Computed values

crystal & symmetry & method & result \\
\hline
Al2TeSe2 & I41md & r²SCAN+rVV10 & calculated band gap Eg 2.89 eV \\
Lu2W3O12 & Pbcn & DFT-r2SCAN & volume 20.2 Å^3/atom \\